Calculated properties

Within transition-state theory on optB88-vdW//r²SCAN+rVV10 (no better than guessing on published processes), the initial uptake of TiBr4 with no inhibitor on bare Cu(111) vs. a-SiO<sub>2</sub> (4.1 OH/nm²) (10 Pa precursor partial pressure) (remark: r2SCAN+rVV10 missed its lab check on sticking probabilities; first steps on ideal surfaces, not a film's selectivity; one patch of a glass that a learned potential made; the limits are for a further step that takes 1 s or no time; the reference surface relaxed to a lower form; the slab has a lower form; this approach missed its lab check on selectivity; uptake on Cu(111) is rough; uptake on SiO2 is rough) is found to have a lower limit of the common logarithm of the Cu(111)-to-SiO<sub>2</sub> uptake-rate ratio at 250 °C of -1.4, a lower limit of the common logarithm of the Cu(111)-to-SiO<sub>2</sub> uptake-rate ratio at 400 °C of -3.6, a lower limit of the common logarithm of the Cu(111)-to-SiO<sub>2</sub> uptake-rate ratio at 550 °C of -5.0, an upper limit of the common logarithm of the uptake rate on Cu(111) divided by that on SiO<sub>2</sub>, 250 °C of 2.7, an upper limit of the common logarithm of the uptake rate on Cu(111) divided by that on SiO<sub>2</sub>, 400 °C of 3.1 and an upper limit of the common logarithm of the uptake rate on Cu(111) divided by that on SiO<sub>2</sub>, 550 °C of 3.4.